| crystal | symmetry | system | theory | remark | result |
|---|---|---|---|---|---|
| Sc$_{2}$Pt$_{2}$Al | No. 71 | - | vdW-DF-cx | - | volume 18.0 Å³ per atom |
| Cd$_{3}$Zn$_{2}$Se$_{3}$Te$_{2}$ | No. 8 | uniaxially strained by -2.25% along [100], zero transverse strain | vdW-DF-cx | - | hole mass (harmonic mean over directions) 0.430 m_e |
| Mg$_{2}$AuInS$_{4}$ | No. 42 | - | DFT (PBEsol) | - | lattice constant a 8.125 Å; lattice constant b 8.126 Å; lattice constant c 11.13 Å; density 4.417 g/cm³; mean distance to the nearest neighbour 2.453 Å |
| HfFePd$_{6}$ | No. 123 | under biaxial strain of -2.4% in the (001) plane | DFT (LDA) | - | energy relative to the unstrained cell 15.11 meV/atom; mean in-plane stress, positive in tension -7.431 GPa |
| Ga$_{4}$AlAs$_{3}$Sb$_{2}$ | No. 44 | under biaxial strain of +0.75% in the (100) plane | hybrid DFT (HSE06) | - | volume 25.5 Å³ per atom |
| CrMnSb$_{2}$O$_{8}$ | No. 65 | - | DFT (PBEsol) | - | magnetic moment 0.55 μB per atom |
| Ti$_{2}$WPt$_{3}$ | No. 156 | under 12 GPa | DFT (PBEsol) | - | volume 14.6 Å³ per atom |
| MgSn$_{2}$O$_{3}$ | No. 12 | under biaxial strain of -3% in the (001) plane, other dimensions fixed | mBEEF | - | calculated smallest direct gap 2.119 eV |
| Ba$_{3}$Y$_{2}$MoO$_{9}$ | No. 164 | - | DFT (r2SCAN) | - | hole mass (harmonic mean over directions) 1.289 m_e |
| Sc4AgNi2Zn | R-3m | - | DFT (LDA) | doubtful: it includes the strain energy of another functional's geometry | formation energy -0.36 eV per atom |
| Sc$_{2}$CoGaGe | No. 12 | - | DFT (r2SCAN) | - | density of states within about 0.2 eV of the Fermi level 0.593 states/eV per atom |
| Ge$_{6}$SnSi$_{3}$C$_{6}$ | No. 6 | under biaxial strain of -1% in the (001) plane | hybrid DFT (HSE06) | - | calculated smallest direct gap 0.974 eV; energy relative to the unstrained cell 3.524 meV/atom; mean in-plane stress, positive in tension -3.963 GPa |